bare Ru(0001) versus amorphous SiO2 with 4.1 OH per nm², initial uptake of tricarbonyl(trimethylenemethane)ruthenium after the inhibitor 1-hexyne (100 Pa; a full layer wherever it stays), precursor at 10 Pa; transition-state theory on r²SCAN+rVV10 (no better than guessing on published processes) (remark: this method missed its lab check on sticking probabilities; first steps on ideal surfaces, not a film's selectivity; one patch of a glass that a learned potential made; the reference surface relaxed to a lower form; the slab has a lower form; this approach missed its lab check on selectivity; uptake on Ru(0001) may be too low); lg of the substrate-to-substrate uptake rate ratio, Ru(0001) divided by SiO2, T = 150 °C: -88.6